Simulation summary

a freestanding (001)-oriented ZrO2 thin film 6 cation layers thick, cut from the ferroelectric orthorhombic Pca2_1 phase (polarization along the c axis, 1×2 cell, 2 added OH⁻ ions on the positive face and 2 added H⁺ ions on the negative face, 1 Y_Zr with 1 H_i in the 53 Å² cell, dopants in the outer cation layer of the positive polar surface) was studied in r2SCAN on r2SCAN+rVV10 geometries (remark: not checked against measurements; includes a lasting rearrangement of the host), where its Y solution energy with bixbyite Y2O3 and H2O as sources and monoclinic ZrO2 as sink equals -1.082 eV per Y.